First-principles data

| crystal | space group | method | result |
|---|---|---|---|
| MgNi3In2 | #65 | r²SCAN | B0 122 GPa |
| A-type neodymia | - | r²SCAN | valence-band separation Ev1 − Ev2 0.22 eV |
| BaLaCuRuO6 | #1 | r²SCAN | C45 1.9 GPa; C46 4.0 GPa; C56 -5.5 GPa |
| K3Ni2PaO6 | #12 | r2SCAN+U | hull distance 82 meV/atom; calculated density 5.63 g cm⁻³; SOC-corrected formation energy -2.182 eV per atom |
| Y2Ge2Bi | #127 | r²SCAN | wavelength of the dip in R(λ) 440 nm; reflectance at the dip 46 % |
| CaY2Zn6 | #191 | r²SCAN | interband imaginary permittivity ε″ at 0.5 eV 101; interband imaginary permittivity ε″ at 0.75 eV 49; interband imaginary permittivity ε″ at 1 eV 26; interband imaginary permittivity ε″ at 1.25 eV 21; interband imaginary permittivity ε″ at 1.5 eV 18; interband imaginary permittivity ε″ at 2 eV 8.1 |
| LaCuZnAl2 | #44 | r²SCAN | ρλ along the worst axis 14.6 ×10⁻¹⁶ Ω m² |
| VTeSe | #2 | HSE06 | computed band-gap energy 0.00 eV |
| NiFe2V3(PO4)6 | #1 | r2SCAN+U | B0 141 GPa |
| Mg3Pd2Zn7 | #166 | r²SCAN | E_f -0.29 eV per atom |
| SrCrF6 | #12 | r2SCAN+U | calculated density 4.21 g cm⁻³ |
| BaYBi | #139 | r2SCAN+rVV10 | C11 60.3 GPa; C12 27.0 GPa; C13 20.8 GPa; C33 75.0 GPa; C44 12.4 GPa; C66 32.6 GPa |